First-principles data

With r2SCAN-D4//ωB97X-D3(BJ), we obtain for the dissociative attachment process e + GaH(AsH<sub>3</sub>) → H⁻ + Ga(AsH<sub>3</sub>) in the gas phase (remark: not checked against measurements) a thermodynamic threshold (T = 0 K) of 2.03 eV.